B3LYP-D4/C-PCM run on intermediate in the aqueous cleavage of the Si-C bond of Si(OH)3-C≡CH (a cluster model of a low-k film, as made or after a plasma) by HF, 3 further explicit waters, etchant at 1 mol/L, associative path; at this point: adduct finished: Si–C distance to the leaving group = 1.854 angstrom, Si–F distance to the incoming group = 1.738 angstrom, entering group–reaction centre–leaving group bond angle = 90 deg
ωB97X-D3(BJ) run on the gas-phase protolysis SiH3CH3 + HCl → SiH3Cl + CH4 finished: length of the first reactant's silicon–carbon bond undergoing reaction = 1.87 angstrom, first-reactant Mayer bond order for the Si–C bond that undergoes reaction = 1.10, Hirshfeld atomic charge on silicon in reactant 1 = 0.31 e, second reactant's reacting H–Cl bond length = 1.28 angstrom, Mayer bond order of the second reactant's reacting hydrogen–chlorine bond = 0.99